First-principles data

Ba₂NdSbO₆ (space group R3̄)
functional: r2SCAN
phonon free energy at 50 K: 52 meV/atom
phonon free energy at 100 K: 49 meV/atom
phonon free energy at 200 K: 35 meV/atom
phonon free energy at 298 K: 12 meV/atom
phonon free energy at 600 K: -97 meV/atom
phonon free energy at 1000 K: -299 meV/atom